{"formula": "K2MgMo2O8·2H2O", "sg": "#2", "xc": "r2SCAN+rVV10", "volumetric mass density [g cm⁻³]": 3.13, "decomposition energy (negative if stable) [meV atom⁻¹]": -15, "crystal binding energy relative to isolated atoms [eV atom⁻¹]": 4.82, "observed": "density 3.037 g/cm³ (triclinic, X-ray density, X-ray powder diffraction)"}
{"formula": "Zr3Ni6Al2", "sg": "#229", "xc": "r2SCAN meta-GGA", "volumetric mass density [g cm⁻³]": 7.25, "decomposition energy (negative if stable) [meV atom⁻¹]": 14, "crystal binding energy relative to isolated atoms [eV atom⁻¹]": 5.32, "DOS at the Fermi level [per eV per atom]": 0.76}
{"formula": "NaGaP", "sg": "#12", "xc": "r2SCAN+rVV10", "hydrogenic donor ionization energy E_D [meV]": 17.8, "a_B* of a hydrogen-like donor [Å]": 27.5, "static dielectric constant for point-charge screening": 14.4}
{"formula": "Ca2Bi2Se5", "sg": "P-3m1", "xc": "a fit to the RPA's screening (on r2SCAN's bands)", "range-separation parameter μ [Å⁻¹]": 1.21}
{"formula": "Mn2Pd4AlSn", "sg": "R-3m", "xc": "r2SCAN meta-GGA", "maximum local magnetic moment [μB]": 4.11, "J_s [T]": 0.84, "abs((N_↑ − N_↓)/(N_↑ + N_↓)) at E_F [%]": 2, "ferromagnetic stabilization energy relative to the lowest competing magnetic order [meV per magnetic atom]": 15}
{"formula": "Sr2PoO", "sg": "#166", "xc": "HSE06 hybrid DFT", "calculated bandgap energy [eV]": 1.08}
{"formula": "Ag2HgGeSe2S2(100) surface", "sg": "#5", "xc": "r2SCAN meta-GGA", "surface formation energy [J m⁻²]": 0.25}
{"formula": "Sr7Nb6O21", "sg": "#148", "xc": "DFT (PBEsol)", "modulus of rigidity (G) [GPa]": 72, "modulus of elasticity in tension [GPa]": 185}
{"formula": "zinc-blende ZnTe", "xc": "NEVPT2", "Co(II) ⁴T1(F) d–d band energy [eV]": 0.71, "energy of the ⁴T_1(⁴P) absorption band of Co²⁺ [eV]": 2.28}
{"formula": "CaV(PO4)2", "sg": "C2/m", "xc": "r2SCAN+U", "atomic volume [Å^3/atom]": 11.9}
{"formula": "AgHgF4", "sg": "#140", "xc": "r2SCAN meta-GGA", "volumetric mass density [g cm⁻³]": 7.58, "decomposition energy (negative if stable) [meV atom⁻¹]": -6, "crystal binding energy relative to isolated atoms [eV atom⁻¹]": 2.60}
{"formula": "Ba3AgCr4(PO4)8", "sg": "#1", "xc": "r2SCAN+U", "maximum local magnetic moment [μB]": 1.81, "J_s [T]": 0.13, "abs((N_↑ − N_↓)/(N_↑ + N_↓)) at E_F [%]": 100, "ferromagnetic stabilization energy relative to the lowest competing magnetic order [meV per magnetic atom]": 7}